[HSE06 ΔSCF on r²SCAN+rVV10 geometries] clean monoclinic HfO2(001) surface, surface Hf atom (bonded to 5 O and H; 0.8 Å below the adsorbate-free surface's top heavy atom; one of 2 alike) beside reacted trisilylamine (split into H8NSi3 (on Hf and O) and H (on Hf)), coverage 0.95 per nm² (remark: its lab check passed, but had no case like this; the surface is metastable, as it has a lower form; other products may be lower; less sure for a transition metal in a compound): core-level Hf 4f7/2 binding-energy shift (relative to the substrate's own line) = 0.02 eV